Computed values

With r2SCAN, we obtain for Al₄Sc₃Se (No. 123) an enthalpy of formation of -0.77 eV per atom.
Calculations on Hf₃C₂N (No. 164) with r2SCAN yield an enthalpy of formation of -1.42 eV per atom.
Calculations on Cr₇Ag₃O₁₂ (No. 193) with r²SCAN+U yield an enthalpy of formation of -1.93 eV per atom.
Calculations on Zr₄AsP₃ (No. 187) with r2SCAN yield an enthalpy of formation of -1.53 eV per atom.
With r2SCAN, we obtain for AlPtSc (No. 62) an enthalpy of formation of -1.23 eV per atom.
Calculations on SnCd₃Cu₉Sb₃S₁₃ (No. 161) with HSE06 yield an enthalpy of formation of -0.43 eV per atom.
Calculations on LaSm2Th4N7 (P1) with r2SCAN yield an enthalpy of formation of -1.74 eV per atom.
Calculations on Sr2OCl2 (Ibam) with r2SCAN yield an enthalpy of formation of -2.91 eV per atom.